Simulation summary

monoclinic PbSn2ZnSe2S2 (Cm, #8) / r²SCAN+rVV10+SOC / mixing enthalpy with respect to Cm PbSn2ZnS4 and Cm PbSn2ZnSe4 6.679 meV per atom